DFT results

Within r2SCAN, CoIr [P6̄m2, No. 187] is found to have a mean atomic volume of 12.9 Å^3/atom.
Within PBEsol, a neutral N-on-C antisite in CHf₄N₅Ti₂ [P3m1, No. 156] (48-atom cell, from the pure elements) is found to have a defect formation enthalpy ΔHf of -1.82 eV.